First-principles data

Formula	Case	Theory	Remark	Result
TaN(10-10) [P-6m2]/PtF4(100) [Fdd2]	-	r2SCAN+rVV10	this method failed a lab check: work of separation	ideal work of separation (W_sep) 1.22 J m⁻²
amorphous ZrO2 covered by Ru3Si	-	r2SCAN with HSE06 band edges	a learned potential made the glass; doubtful	p-type Schottky barrier height 3.496 eV
BaZr0.5Sn0.5O3/Sr0.5Pb0.5Zr0.75Hf0.25O3 heterojunction, coherently strained to (001)-oriented Sr0.5Pb0.5Zr0.75Hf0.25O3	-	a dielectric-dependent hybrid+SOC	this method failed a lab check: barrier for electrons	CBM of Sr0.5Pb0.5Zr0.75Hf0.25O3 relative to BaZr0.5Sn0.5O3 -1.042 eV
β-Al0.5In0.25Ga1.25O3/β-Al0.5In0.5GaO3 heterojunction, coherently strained to (001)-oriented β-Ga2O3	-	a dielectric-dependent hybrid+SOC	-	CBM of β-Al0.5In0.5GaO3 relative to β-Al0.5In0.25Ga1.25O3 -0.206 eV; theoretical bandgap of β-Al0.5In0.25Ga1.25O3 5.159 eV; theoretical bandgap of β-Al0.5In0.5GaO3 4.815 eV
SrSnO3/Sr0.5Ca0.5Zr0.75Sn0.25O3 heterojunction, coherently strained to (001)-oriented Sr0.5Ca0.5Zr0.75Sn0.25O3	-	a dielectric-dependent hybrid+SOC	-	VBM of SrSnO3 relative to Sr0.5Ca0.5Zr0.75Sn0.25O3 -0.048 eV; theoretical bandgap of SrSnO3 4.287 eV; theoretical bandgap of Sr0.5Ca0.5Zr0.75Sn0.25O3 6.423 eV
P4/mmm NbRu(101) on Fd-3m LaMg2(110)	-	r2SCAN+rVV10	-	ideal work of separation (W_sep) 2.72 J m⁻²; shortest interatomic distance across the interface 2.67 angstrom; CPD 0.74 eV
InN(11-20) [P6_3mc]/CuBr(110) [F-43m]	-	r2SCAN+rVV10	-	ideal work of separation (W_sep) 0.90 J m⁻²; shortest interatomic distance across the interface 1.84 angstrom; interface dipole potential step ΔV -0.56 eV
Bi2O2Te(101) [I4/mmm]/CdF2(111) [Fm-3m] stack	-	r2SCAN+rVV10 with HSE06 band edges	-	VBM of Bi2O2Te relative to CdF2 4.76 eV
F-43m ZnTe(100) on F-43m AlSb(100), fit 2	-	r2SCAN+rVV10	-	VBM of ZnTe relative to AlSb 0.04 eV
Sn-terminated SrSnO3(010) (orthorhombic perovskite structure)/Tl(0001) interface	-	r2SCAN+rVV10	this method failed a lab check: a work of adhesion's change between two substrates	separation work 0.99 J m⁻²; interfacial work of adhesion (bounded above by 2γ of the metal) 0.94 J m⁻²; θ_c 0 deg
RbIO3(11-20) [R3m]/CdP2(100) [Pna2_1] stack	-	r2SCAN+rVV10 with HSE06 band edges	-	VBM of RbIO3 relative to CdP2 -2.28 eV; CBM of RbIO3 relative to CdP2 -0.81 eV
Cu_i at the Ge/Si(001) heterointerface	areal density 1.69 × 10¹⁴ cm⁻²	HSE06	another sort of site lies lower	energy of an interstitial in bulk Si relative to the main interface site -0.03 eV; interfacial interstitial energy relative to the main interface site 0.00 eV; energy at the substitutional site in the second Ge atomic layer relative to the main interface site -0.16 eV; energy of an interstitial in bulk Ge relative to the main interface site 0.38 eV
CeO2(110) [Fm-3m]/MoO3(100) [Pnma] stack	-	r2SCAN+rVV10 with HSE06 band edges	-	VBM of CeO2 relative to MoO3 2.16 eV; CBM of CeO2 relative to MoO3 2.44 eV
InGaSb2(001) [P-4m2] [zincblende (100)]/AlSb(100) [F-43m] stack, lattice match 2	-	r2SCAN+rVV10 with dielectric-dependent hybrid r2SCAN band edges	not checked against measurements	VBM of InGaSb2 relative to AlSb 0.63 eV; CBM of InGaSb2 relative to AlSb -0.99 eV
C2/c SrGa4O7(110) on R-3m RbNdO2(10-14)	-	r2SCAN+rVV10 with HSE06 band edges	4f levels left out	VBM of SrGa4O7 relative to RbNdO2 -0.55 eV; CBM of SrGa4O7 relative to RbNdO2 -0.96 eV
Zr5Pb3 on α-Ga2O3(0001)	-	r2SCAN with HSE06 band edges	this method failed its lab check	n-type Schottky barrier height -0.32 eV; p-type Schottky barrier height 4.94 eV